At the r2SCAN+rVV10 level, monoclinic P21/c Hf0.5Zr0.5O2 with 6.25% cation-site Be doping and 3.12% of O sites vacant for charge compensation (fully relaxed, single Hf15Zr15Be2O62 SQS) (remark: not checked against measurements) shows a calculated band gap (counting any defect levels) of 4.2 eV.
At the r2SCAN+rVV10 level, Al-doped layered hexagonal Ga0.75Sc0.25N (33.3% of cation sites, layers held flat) (fully relaxed, single Ga20Al16Sc12N48 SQS) shows an effective coordination number of Ga of 4.2, a mean bond length of Ga of 1.999 Å, an effective coordination number of Al of 4.3, a mean bond length of Al of 1.960 Å, an effective coordination number of Sc of 4.8 and a mean bond length of Sc of 2.116 Å.
At the B2GP-PLYP-D3(BJ)//ωB97X-D3(BJ) level, dissociative electron capture by CdI to give Cd + I⁻ in the gas phase (remark: not checked against measurements) shows a thermochemical threshold energy at 0 K of -1.93 eV.
At the LAK on r2SCAN geometries level, InAs (F-43m) with Te on 6.25% of the As sites (1.1×10²¹ cm⁻³) (periodic array of neutral dopants, at the undoped r2SCAN+rVV10 lattice, no spin-orbit coupling) (remark: not checked against measurements) shows a number of free electrons per dopant of 1.